Simulation summary

compound; system; functional; remark; passivation reaction energy (negative if exothermic) exchanging atoms with orthorhombic S8 (Fermi level at mid-gap of Si0.75Ge0.25) [eV]; passivation reaction energy (negative if exothermic) from H2S, releasing H2 (Fermi level at mid-gap of Si0.75Ge0.25) [eV]
a regular Si-Si bond with added S near the interface of SiO2 on Si0.75Ge0.25(001) strained to Si; 1.6 Å into the Si0.75Ge0.25 from interface 1; r²SCAN; "one site in one model; not checked against measurements"; -0.69; -0.41